According to r²SCAN, CrFeCo2 (No. 123) has a net moment of 0.46 μB per atom.
At the r²SCAN level, Ca2Pd3Ge2 (Pmma) shows an absorption of a small sphere in water (400 to 700 nm) of 28 μm²/μm³ and an absorption of a small sphere in water (700 to 1350 nm) of 4.4 μm²/μm³.